1. Fr2Zn2Te3 (space group C2/m), (010) surface, 8.9 Å film: GGA-PBEsol (remark: doubtful: the cells may differ in a second way, such as a distortion that only some of them made, so their differences needn't come from the stated change) calculated energy gap 1.8 eV
2. IScTe (space group P3m1, No. 156), sheet, 1L: HSE06+D3(BJ) calculated energy gap 2.3 eV
3. Cd₃Hg₂S₄Se (space group I4̄m2, No. 119): r²SCAN conduction-band effective mass 0.07 m0
4. InGa2AlP4 (space group I-4), Sn substituting for Al, 1 in 5: optPBE-vdW (remark: doubtful: it includes the strain energy of another functional's geometry) substitutional energy 2.4 eV
5. Al₂HgSe₂Te₂ (space group P1, No. 1): HSE calculated energy gap 2.0 eV
6. GeSiC (space group Cm), neutral Si vacancy (next to 2 C), 36-atom cell, from the pure elements: BEEF-vdW (remark: doubtful: it includes the strain energy of another functional's geometry) E_f 1.9 eV
7. Y5Rh2Au (space group Fmmm), neutral Rh vacancy, 32-atom cell: r²SCAN average DOS within approximately ±0.4 eV of the Fermi level 0.888 states/eV per atom
8. Nb4GeSe8 (space group F-43m), (001) surface, 5.2 Å film: r²SCAN mean nearest-neighbour distance 2.507 Å, distance between the top and bottom atomic planes of the slab 3.500 Å, shortest interatomic contact 2.422 Å